Computed values

[HSE] oxygen vacancy (V_O) close to the interface between amorphous La2O3 and amorphous SiO2, a-SiO2 side, 1.6 Å from interface 1, site with 2 Si nearest neighbors (remark: one site in one model; shallow levels aren't counted; the defect moves or rebonds away from this site): q(EF = E_VBM), a-La2O3 = 2 e, q(EF = E_CBM), a-La2O3 = 0.00 e